First-principles data

compound, symmetry, case, theory, remark, result
polar o-phase (Pca21) ZrO₂ (100) film with 6 layers of metal ions and vacuum on both sides, -, "polar axis c, with 2 HCl taken up on each face per 26 Å² cell", HSE06 on r2SCAN+rVV10 geometries, not checked against measurements, "surface formation energy (mean of both faces, relative to the crystal and free HCl at 0 K) -0.01 J/m²; E − E_ref (ref.: bulk monoclinic P21/c with isolated HCl at 0 K) 59.2 meV per cation; bulk energy difference ΔE, parent phase minus monoclinic (P21/c) phase 62.7 meV per cation; mean HCl uptake energy per molecule, relative to the adsorbate-free film (negative if downhill) -1.114 eV"
bare Ir(111) surface, -, "O atom (bonded to C and Si; one of 2 alike) of intact adsorbed Si(OEt)4, coverage 0.98 per nm²", PBEsol ΔSCF on r2SCAN+rVV10 geometries, "its lab check passed, but had no case like this", O 1s core-electron binding energy (CEBE) from EF on a scale anchored to one measured line 532.19 eV
CoSi2, Fm-3m, Mo migration by the interstitial mechanism, RPBE on r2SCAN geometries, not checked against measurements, "3D migration barrier 2.69 eV; formation energy of the highest transition state for Mo migration, referenced to bulk Mo 2.92 eV"
Si-I, -, "selenium on a lattice site, charge +2, no free-carrier scattering, 1e20 defects/cm³, 300 K, relaxation-time approximation", HSE06 (partly with r2SCAN force constants) + T-matrix and Boltzmann transport, "the same calculation in r2SCAN missed its lab check on dopants that give free carriers; from a small supercell, whose images affect the defect strongly", phonon frequency at 50% thermal conductivity accumulation 1.5 THz; phonon mean free path (MFP) at which cumulative κ reaches 50% of the total 1700 nm
"Gd-doped layered hexagonal AlN (8.33% of cation sites, layers held flat)", -, "clamped to the wurtzite phase's (0001) plane at 0% biaxial strain, one quasi-random Al44Gd4N48 cell", r2SCAN+rVV10, not checked against measurements, cell length a 3.169 angstrom; lattice parameter c 4.560 angstrom
zinc blende InP, F4̄3m, "oxygen on the phosphorus site, charge 0, spin 1/2, about Td symmetry, nucleus: P with 4 In at 2.56 Å, 7.23 Å from the atom with the most spin, mean of 12 alike, the lower in isotropic coupling's size of 2 such", PBEsol on HSE06 geometries, the isotropic part lacks core polarization; in a test radical the isotropic part was over 25% off the all-electron value, A_iso(³¹P) 3.28 MHz; dipolar ³¹P hyperfine coupling T (A∥ = A_iso + 2T) 0.34 MHz
pristine Mo(110), -, "reaction Hacac → C5H7O2* + H* (by C-H scission; Hacac = acetylacetone (enol)), 1.12 nm² cell", RPBE//r2SCAN+rVV10, not checked against measurements, "reaction energy with the products still adsorbed and the surface annealed, referenced to the separated reactants -1.12 eV"
"thermal ALD of Ru on Ru(10-15) from Ru(Me-amd)2(CO)2, then H2O", -, "doses: 10 Pa for 2 s then 100 Pa for 10 s, with 5 s purges, Me-amd: N,N'-dimethylacetamidinate", a mean-field microkinetic model on optB88-vdW//rev-vdW-DF2 (worse than guessing on published processes), "this model missed its lab check; every site acts as a step edge in the model; the precursor already loosens a ligand as it lands; the model has no sink for the precursor's carbon, so any that stays limits growth; no sign that the precursor is stable; near this end, growth that counts as self-limited may still rise with the dose", upper temperature limit of the ALD window (scanned from 50 to 400 °C) 400 °C
the gas-phase reaction Al(CH3CH(CH3)O)(CH3)2 + Si(OH)3(Si(OH)3) → Al(Si(OH)3)(CH3)2 + Si(OH)3(OCH(CH3)2), -, "second reactant: a molecular model of an oxygen vacancy, which is an Si-Si bond; surface modeled: silica", r2SCAN-D4//ωB97X-D3(BJ), "not checked against measurements; the pair has a much lower bound form, so the molecule may stay on the site instead", ΔHr(T = 298 K) 26.1 kJ/mol
wurtzite GaN with Gd on 8.33% of the cation sites, -, "(0001) film at -2% biaxial strain, one quasi-random Ga44Gd4N48 cell, uniform polarization reversal through the layered hexagonal structure", r2SCAN, the same calculation in r2SCAN+rVV10 missed its lab check; real films switch at far lower fields, "intrinsic Ec from the steepest slope of the path (forward) 50.8 MV/cm; intrinsic coercive field from the maximum slope of the switching path, backward 51.1 MV/cm"
"hydroxylated α-cristobalite SiO₂(101) (single silanols, 4.9 OH/nm²)", -, "N atom (in a molecule with no bond to the surface; bonded to 3 C; accepting an H bond from O) of intact adsorbed NMe3, coverage 0.61 per nm²", r2SCAN on r2SCAN+rVV10 geometries, -, "Bader effective charge of nitrogen in the ground state -1.15 e; QTAIM charge of N in the presence of the core hole, including the hole's charge -1.15 e; change in adsorbate Bader electron population from the ground state to the core-hole state (overestimates electron transfer) 0.11"
gaseous SiHBr3, -, 10 Pa in 100 Pa of N2, unimolecular rate theory on CCSD(T)//PBE0-D3(BJ), the same calculation in ωB97M-V missed its lab check on main-group rates, "log10 of the total unimolecular decomposition rate constant in s⁻¹ at 100 °C, one-step channels -22.4; log10 of the total unimolecular decomposition rate constant in s⁻¹ at 200 °C, one-step channels -14.8; log10 of the total unimolecular decomposition rate constant in s⁻¹ at 300 °C, one-step channels -9.8; log10 of the total unimolecular decomposition rate constant in s⁻¹ at 400 °C, one-step channels -6.4; onset temperature of one-step unimolecular decomposition, criterion k_tot = 0.01 s⁻¹ 610 °C"
bare NiAl(110), -, "surface Ni atom (bonded to H, 6 Al and 4 Ni; 0.1 Å below the adsorbate-free surface's top heavy atom; one of 2 alike) beside reacted H2Se (split into Se (on Al and Ni) and 2 × H (on Ni)), coverage 1.08 per nm²", RPBE ΔSCF on r2SCAN+rVV10 geometries, "its lab check passed, but had no case like this; other products may be lower", Ni 2p3/2 core-electron binding energy (CEBE) from EF on a scale anchored to one measured line 852.72 eV; ΔEB(Ni 2p3/2) relative to the substrate line -0.15 eV
"(Al_Hf, V_O) defect pair at the 180° domain wall parallel to (010) in the polar orthorhombic Pca2₁ phase of Hf₀.₅Zr₀.₅O₂", -, "with the tetragonal pattern reversed and the polar layers in register, which is locally Pbca, cations ordered in planes that alternate along c, charge +1, defect at (0, 0, 0) and (0.25, -0.25, -0.25) of the non-polar parent's cell, 3-fold O site, one defect per 53 Å² of wall", r2SCAN+rVV10, "not checked against measurements; uncorrected for its images' field, which can attract the wall", defect-to-DW binding energy (positive means attraction) -0.004 eV; energy difference between the two domains (absolute value) 0.722 eV
O adatom on free-standing monolayer GaSe, -, -, r2SCAN+rVV10, the same atoms are lower as another defect; not checked against measurements, binding energy of the free neutral atom to the sheet (positive if bound) 2.98 eV
substitutional Zn at a site 4.6 Å below the W(100) surface, -, -, BEEF-vdW on rescaled rev-vdW-DF2 geometries, the same calculation in rev-vdW-DF2 missed its lab check on pure metals, "ΔE_sub (Zn from Zn(s), W to W(s)) 1.49 eV"
Mg at the fcc Cu Σ7 (321)[1̄11] symmetric tilt GB, -, one solute atom per 0.96 nm², r2SCAN, not checked against measurements, E(solute at its most stable site on either fracture surface) − E(solute on a substitutional site in bulk Cu) -0.87 eV
oxidation of Si(GeH₃)₂(OH)-SiH₃ (a cluster analogue of SiGe) at its Si-Si linkage by H₂O₂ in aqueous media, -, "3 further explicit waters, etchant at 1 mol/L, multistep oxidation", PBE0-D3(BJ)/SMD//B3LYP-D4, "this method missed its lab check; in ωB97M-V/SMD it lies below a neighboring minimum, so is no barrier from that side", G(TS1) − G(separated reactants) for Si–O bond formation with H transfer at 25 °C 69.7 kJ/mol
a-In–Ga–Zn–O with cation ratio In:Ga:Zn = 2:1:2, -, "Zn atom (neighbours O at 1.94, 1.99 and 2.05 Å; H at 1.59 Å; nearest metal Zn at 3.02 Å; 1.59 Å from the defect) at interstitial H (charge -1; as H on metal; nearest metals Zn at 1.6 Å, Zn at 1.7 Å, Ga at 2.8 Å, Zn at 3.3 Å and Ga at 3.3 Å)", r2SCAN, "not checked against measurements; a learned potential made the glass; usually not the lowest form at this charge; without the cell's charged background, about 0.2 eV higher per unit of positive charge; with the core hole its sign may differ", initial-state Zn 1s core-level shift (CLS) from the mean Zn binding energy in the defect-free film 0.47 eV; defect-induced initial-state shift in the Zn 1s binding energy of the same atom 0.43 eV
La-substituted wurtzite AlN (8.33% cation-site substitution), -, "(0001) film at 0% biaxial strain, one quasi-random Al44La4N48 cell, lowest unconstrained path found for polarization reversal in 48 formula units", LDA, not checked against measurements, "energy barrier to polarisation reversal, ΔEb 62.9 meV per formula unit"
adsorbate-free GaN(101̄0), -, "reaction NH3(g) → NH2* + H* (dissociative adsorption; NH2 goes to the Ga atom and H to the N atom) at two bonded surface atoms (bare Ga and bare N), 1.32 nm² cell", RPBE//r2SCAN+rVV10, not checked against measurements, ΔE_ads before reaction (negative if bound) -1.04 eV
dissociation of adsorbed Al(N(CH₃)₂)2Cl into adsorbed Al(N(CH₃)₂)Cl and N(CH₃)₂ on Al/Rh-terminated RhAl(110), -, -, rev-vdW-DF2, this method puts whole depositions too far uphill, reaction energy for separately adsorbed reactants and products 0.14 eV
monoclinic (P21/c) Hf0.5Zr0.5O2 with Ga on 6.25% of the cation sites and compensating vacancies on 1.56% of the O sites, -, "clamped to the polar phase's (111) plane at +3% biaxial strain, in its own lowest orientation, one quasi-random Hf15Zr15Ga2O63 cell", r2SCAN+rVV10, not checked against measurements, "εr^S (static, mean) 21.2; static relative permittivity perpendicular to the film plane, strain held fixed, long axis inclined about 55° and twofold axis about 55° to the normal, the normal within the obtuse monoclinic angle 20.8; tr(ε∞)/3 4.79; lowest eigenvalue of the clamped static dielectric tensor 18.5; median principal value of the static relative permittivity tensor, constant strain 20.4; greatest principal value of the static relative permittivity tensor at zero strain change 24.7"
transition state of the gas-phase abstraction Rh(Me-amd)(CO)2 + H → Rh(CH3NC(CH3)NCH2)(CO)2 + H2, -, "doublet path; Me-amd: N,N'-dimethylacetamidinate", ωB97X-D3(BJ), -, unsigned imaginary frequency νi 1252 1/cm; net Hirshfeld charge on the first reactant moiety 0.06 e; net spin population on the first reactant fragment 0.48